Computed values

At the DFT-PBE level, Hf2NbMoN4 (space group P3m1) (biaxial ε∥ = -1.6%, (0001) plane) shows a volume of 11 Å³/atom.